hydroxylated monoclinic ZrO2(-111), with 4.5 bridging OH per nm², bis(ethylcyclopentadienyl)ruthenium adsorbed on a full inhibitor layer of ethanol (bound by EtOH + OH* → C2H5O* + H2O; 4.5 per nm²), less one molecule per cell,, 1.33 nm² cell by r2SCAN+rVV10 => shortest distance from the molecule's C to the surface's Zr 3.74 Å, height of the precursor's Ru above the undisturbed layer's top heavy atom 1.5 Å, net Bader charge of the adsorbed molecule 0.01 e